Calculated properties

We ran DFT (r2SCAN) on F19Sr4Zn6 (space group I23) and found that its unsigned quadrupole coupling constant (QCC) of Zn is 10.5 MHz and its highest nuclear quadrupole resonance frequency of zinc is 2.96 MHz.
When Ga2Ni2Sn (space group P-3m1) is calculated with DFT (r2SCAN), the shear modulus G is 52.7 GPa, the E-modulus is 138 GPa, the Poisson's ratio is 0.31, the calculated density is 8.22 g/cm^3, the bulk modulus is 123 GPa and the universal elastic anisotropy index is 0.35.
We ran DFT (r2SCAN) on Sc6Co5Al (space group Immm) and found that its mean Bader atomic volume of scandium is 11.1 Å^3, its mean Bader atomic volume of cobalt is 21.4 Å^3 and its mean Bader atomic volume of aluminum is 23.2 Å^3.
We ran r²SCAN+rVV10 on Br6CsHgRu (space group C2) and found that its closest Ru–Br contact distance is 2.47 Å, its closest Hg–Br contact distance is 2.77 Å and its closest Cs–Br contact distance is 3.52 Å.
When In4IrPtY2 (space group Amm2) is calculated with DFT (r2SCAN), the N(EF) with SOC is 0.49 per eV per atom.
We ran DFT (r2SCAN) on MgSn3 (space group Pm-3m) and found that its wavelength of the reflectance dip is 510 nm and its dip reflectivity R_dip is 79 %.
When Br9Cs3HgMn2 (space group R3m) is calculated with r²SCAN+U+rVV10, the hole effective mass mh* in the (001) plane is 1.2 m0.
When CrCuF5 (space group C2/c) is calculated with r²SCAN+U, the hole mass parallel to the c-axis is 2.8 m0 and the effective mass of holes in the b direction is 3.2 m0.